DFT results

compound	symmetry	system	theory	remark	result
Ta3N5	-	(001) thin film, approximately 10 Å thick	PBE	-	calculated VBM–CBM gap 1.2 eV
CuPt-ordered InAlP2	R3m	-	PET-OMat-S (machine-learned potential)	-	mean atomic volume 24 Å³/atom
AlGa5N6	P3m1	substitutional oxygen impurity at the nitrogen site (O_{N}) (site 6 of 6), doped with 16.7% oxygen	PBEsol	-	calculated largest gap near EF 0.719 eV; calculated energy gap between occupied and unoccupied states 0.000 eV
PbSiCTe	-	neutral lead monovacancy (V_{Pb}) in a sheet, 36-atom host supercell	HSE06	doubtful: the k-mesh, or the interpolation on it, may be too coarse	total magnetic moment per cell 2 μ_B; max. atomic spin moment ms 0.297 μ_B
PtIrSi2(010) surface	P2_1/m	film thickness 5.3 Å	PBE	-	surface energy per unit area 1.9 J/m^2
SiGe	P1	neutral silicon monovacancy (V_{Si}) (site 4 of 4), 32-atom simulation cell, Si-rich chemical potentials	PBE	doubtful: it includes the strain energy of another functional's geometry	formation energy E_f 2.3 eV
HfBaS3	I4/mcm	neutral sulfur monovacancy (V_{S}) (6-fold site), 30-atom host supercell, chemical potentials taken from the elemental phases	PET-OMat-S (machine-learned potential)	-	formation energy E_f 3.0 eV
Ga4PAs3	R3m	substitutional tellurium impurity at the arsenic site (Te_{As}) (site 1 of 3), doped with 16.7% tellurium	PBEsol	-	a 3.983 Å; lattice parameter c 40.10 Å; ⟨dNN⟩ (dopant site, 4-fold coordination) 2.709 Å; ΔV/V (per-atom volumes) 4.328 %